{"formula": "monoclinic gallium oxide", "xc": "WC", "remark": "doubtful: it includes the strain energy of another functional's geometry", "energy relative to the R-3c structure [meV/atom]": 44.86}
{"formula": "cubic rubidium lead trichloride", "xc": "r2SCAN+SOC", "energy relative to the R-3c structure [meV/atom]": 33.09}
{"formula": "nickel carbide", "sg": "Pnma, no. 62", "xc": "OFR2", "remark": "doubtful: it includes the strain energy of another functional's geometry", "energy relative to the R-3c structure [meV/atom]": 23.67}